DFT results

Task: estimate the band alignment in G0W0 (on r²SCAN's bands) result for the (100) wurtzite-derived Zn₂PN₃ surface.
Answer: electron affinity χ at the G_0W_0 level 2.08 eV